Compound  Symmetry  Case  Functional  Remark  Electron affinity [eV]
CuNbO3  P-1  (010) surface, 4.5 Å film  r²SCAN+D3(BJ)-ATM  -  4.31
LiSnBr3  -  sheet  hybrid DFT (HSE06)  -  3.38
Cd3HgSeTe3  Cm  (010) surface, 6.8 Å film  DFT (r2SCAN)  -  3.95
In₂Ga₂BAs₅  Cm, No. 8  (010) surface, 4.0 Å film  DFT (r2SCAN)  -  3.72
AgZnPS₄  I4̄, No. 82  (100) surface, 5.7 Å film  hybrid DFT (HSE06)  -  3.18
GeSiN2O  Cc  (010) surface, 11.3 Å film  DFT (LDA)  -  4.35
Zn₅Se₂Te₃  Imm2, No. 44  (100) surface, 8.3 Å film  hybrid DFT (HSE06)  -  3.24
Zn₄SSe₃  Cm, No. 8  (010) surface, 5.9 Å film  DFT-PBEsol  -  3.73
InAl₂P₂As  P6₃mc, No. 186  (101̄0) surface, 3.5 Å film  DFT (r2SCAN)  -  3.05
CdHg₂Zn₂Te₅  R3m, No. 160  (010) surface, 4.5 Å film  hybrid DFT (HSE06)  -  3.22
perovskite LuGaO₃  Pnma, No. 62  (100) surface, 11.0 Å film  SOGGA  -  3.60
Cs₂AgCuBr₆  I4/mmm, No. 139  (100) surface, 11.1 Å film  DFT-PBEsol  -  5.84
K2Ag2GeS4  Fddd  (001) surface, 10.4 Å film  DFT-PBEsol  -  2.90
GeBiSbTe4  Pm  sheet, 1 layer  DFT (LDA)  doubtful  5.09
β-Na₂ThF₆  -  (101̄0) surface, 10.4 Å film  hybrid DFT (HSE06)  -  0.89
Sc2Bi2Sb2Te9  Cm  sheet, 1 layer  r²SCAN+D3(BJ)  -  4.18
ScOBr  -  Ti at the Sc position in a sheet, 1 in 8  hybrid DFT (HSE06)  -  3.75
Ca₄GeS₅  -  film, in (100) orientation,, about 9 Å thick (on the ordered crystal's own axes), with Cd for the outermost Ca  BLYP  -  3.64
CdSn₄Te₅  I4, No. 79  (110) surface, 20.9 Å film  HSE12s  doubtful: this k-mesh is coarse for a metal  4.27
NiTaO4  I41md  (110) surface, 11.6 Å film  HISS  -  6.96
PbAt₂  P6₃mc, No. 186  two-dimensional (2D) nanosheet, 1 layer  HISS+SOC  -  4.42
BeZn4S3Te2  R3m  (11-20) surface, 3.9 Å film  DFT-PBEsol  -  2.97
BaZnO2  Pna21  (100) surface, 6.3 Å film  DFT (LDA)  -  1.61
WMoS₃Se  Pm, No. 6  two-dimensional (2D) nanosheet, 1 layer  PBE0@PBE  doubtful  3.44
WMoVSe6  -  neutral Mo-on-Se antisite (next to 2 Mo and 1 W) in a sheet, 27-atom cell  DFT-PBEsol  doubtful  4.68
TiSn₂S₂Se₄  C2/m, No. 12  two-dimensional (2D) nanosheet, 2 layers  mBEEF  -  5.87
As₂Se₃  P3̄m1, No. 164  two-dimensional (2D) nanosheet, 2 layers  PBEsol+D3(BJ)  -  4.47
PbMn₂O₆  P3̄1m, No. 162  (112̄0) surface, 9.8 Å film  DFT (r2SCAN)  not the ground state  6.36
Sn₂Ge₃C  P3m1, No. 156  (112̄0) surface, 3.9 Å film  optB88-vdW  -  4.13
Ag₃BrI₂  Imm2, No. 44  (010) surface, 6.7 Å film  HSEsol  -  3.52
In₂Al₃PAs₄  Cm, No. 8  (010) surface, 4.1 Å film  HSE12  -  3.32
LaYAsSb  R3m, No. 160  (112̄0) surface, 8.6 Å film  hybrid DFT (HSE06)  -  3.61